Simulation summary

DFT (PBEsol) gives NiCu2SiSe4 (No. 42) a formation energy per atom of -0.2 eV atom⁻¹. HSE06 hybrid DFT gives SnAlMg2 (No. 139) a formation energy per atom of 0.0 eV atom⁻¹. MACE-MPA-0 (machine-learned potential) predicts that LaYO3 (lanthanum yttriate) (No. 11) has a formation energy per atom of -3.6 eV atom⁻¹. PET-OMAD-S (machine-learned potential) predicts that vacancy-ordered double perovskite cesium hexachlorotellurate has a formation energy per atom of -1.4 eV atom⁻¹. optB86b-vdW predicts that Ga2In2N3As (No. 156) has a formation energy per atom of -0.1 eV atom⁻¹. r2SCAN meta-GGA gives Ag4SiGeSe6 (No. 8) a formation energy per atom of -0.3 eV atom⁻¹. DFT (PBEsol) gives GaInB2As4 (No. 38) a formation energy per atom of 0.1 eV atom⁻¹. PBEsol+D3 gives Bi2Sr2Ba (No. 164) (remark: doubtful: it relaxed to a cell whose proportions differ from the given one's by over 8%) a formation energy per atom of -1.0 eV atom⁻¹. optB88-vdW predicts that AlHf4 (No. 87) has a formation energy per atom of -0.1 eV atom⁻¹. PET-MAD-S 1.6 (machine-learned potential) predicts that IrNaS2 (No. 164) has a formation energy per atom of -0.9 eV atom⁻¹. r2SCAN+rVV10 predicts that Ba5Sb2OTe (No. 123) has a formation energy per atom of -1.8 eV atom⁻¹. PET-MAD-S 1.6+D3(BJ) (machine-learned potential) predicts that MgBaNF (No. 129) has a formation energy per atom of -2.1 eV atom⁻¹. vdW-DF3-opt1 gives SnCdPbS3 (No. 156) a formation energy per atom of -0.6 eV atom⁻¹. TPSS gives Cd2Co2Ge (No. 164) (remark: doubtful: it includes the strain energy of another functional's geometry) a formation energy per atom of 0.1 eV atom⁻¹. HSE06 hybrid DFT predicts that InAl4P3Bi2 (R3m) (remark: doubtful: it includes the strain energy of another functional's geometry) has a formation energy per atom of -0.3 eV atom⁻¹. HSE06 hybrid DFT gives Ga3SiCN3 (No. 6) (remark: doubtful: it includes the strain energy of another functional's geometry) a formation energy per atom of -0.5 eV atom⁻¹. PET-OMAD-S (machine-learned potential) gives Nb5Ta2 (No. 139) a formation energy per atom of 0.0 eV atom⁻¹. DFT-LDA predicts that Re3S3SeTe2 (No. 8) (remark: doubtful: it includes the strain energy of another functional's geometry) has a formation energy per atom of -0.2 eV atom⁻¹. HSE06 hybrid DFT predicts that Al3CuRu2 (No. 123) (remark: doubtful: it includes the strain energy of another functional's geometry) has a formation energy per atom of -0.7 eV atom⁻¹. AM05 gives Ga3AlSb3As (Cm) (remark: doubtful: it includes the strain energy of another functional's geometry) a formation energy per atom of -0.1 eV atom⁻¹. r2SCAN+D3(BJ) gives KRbCs2Cl2F2 (No. 10) a formation energy per atom of -2.5 eV atom⁻¹. SevenNet-l3i5 (machine-learned potential) predicts that W2VTi (No. 123) has a formation energy per atom of -0.1 eV atom⁻¹. PET-OMat-S (machine-learned potential) gives SrAg2GeS4 (I222) a formation energy per atom of -0.7 eV atom⁻¹. DFT-LDA predicts that Nb2C (niobium subcarbide) (No. 164) (remark: doubtful: it includes the strain energy of another functional's geometry) has a formation energy per atom of -0.5 eV atom⁻¹. In the lab, Nb2C (hexagonal) shows a formation enthalpy of -186.2 kJ/mol (298 K). DFT-LDA predicts that RbCsGe2F6 (No. 6) has a formation energy per atom of -2.6 eV atom⁻¹. r2SCAN meta-GGA gives GaSr2O3H (No. 107) a formation energy per atom of -2.2 eV atom⁻¹. PET-MAD-S 1.6 (machine-learned potential) gives Cd8S7Se (No. 156) a formation energy per atom of -0.8 eV atom⁻¹. DFT-LDA gives Sn3ZrS8 (No. 166) (remark: doubtful: it includes the strain energy of another functional's geometry) a formation energy per atom of -0.7 eV atom⁻¹. vdW-DF3-opt2 predicts that MoB2 (I41/amd) has a formation energy per atom of -0.3 eV atom⁻¹. As measured, MoB2 (hexagonal, P6/mmm) has a formation enthalpy of -0.333 eV/atom (298 K). r2SCAN+D3(BJ) predicts that InBi (P63mc) has a formation energy per atom of 0.0 eV atom⁻¹. DFT (PBEsol) predicts that Rb2K2NaF5 (No. 12) has a formation energy per atom of -2.7 eV atom⁻¹. HSE06+D3(BJ) predicts that KSi (P3m1) (remark: doubtful: it includes the strain energy of another functional's geometry) has a formation energy per atom of 0.1 eV atom⁻¹.